Calculated properties

InAlY2O6 (Cm, #8) was studied in r²SCAN, where its average distance between In and its 5 nearest neighbours equals 2.130 angstrom and its average distance between Al and its 5 nearest neighbours equals 1.900 angstrom.
Within HISS, MgAu2Al (Fm-3m) is found to have a computed bandgap of 0.00 eV.
Ga3Ni3Co3Zr2Hf (Imm2, #44) was studied in GGA-PBEsol, where its volume per atom equals 13.5 Å³/atom.
AlCoRuZr (F-43m, #216) was studied in HSE, where its computed bandgap equals 0.59 eV.
Within HSE, AlGa3As4 (P3m1, #156) (remark: without LO-TO splitting) is found to have a highest Γ-point phonon frequency of 374 cm^-1.
Within PET-OMat-S (machine-learned potential), GaZr5 (Cmmm, #65) is found to have a formation energy from the elements of -0.19 eV/atom.
SnZn2GeP4 (I-4, #82) (strained +3.6% in shear between [100] and [001]) was studied in r²SCAN, where its static k value equals 12.7.
Within TPSS, TiAg2BeSe4 (I-4, #82) (at 3 GPa) is found to have a computed minimum direct band gap of 1.450 eV.
SnTlScBr6 (P312, #149) ([1-100] axis strained uniaxially by -0.75%) was studied in r²SCAN, where its strain energy equals 0.059 meV/atom and its axial stress under uniaxial loading (tensile positive) equals -0.068 GPa.
Within HSE, Ga3AlSc4 (Cm, #8) (at 20 GPa) is found to have a computed bandgap of 0.00 eV.
Within GGA-PBEsol, Cu2Te2Se (C2/m, #12) (with the lattice vectors of Ag2Te2Se) is found to have a computed bandgap of 0.00 eV.
Zn2Au2CaBa (P-3m1, #164) was studied in GGA-PBEsol (remark: without LO-TO splitting), where its highest Γ-point phonon frequency equals 194 cm^-1.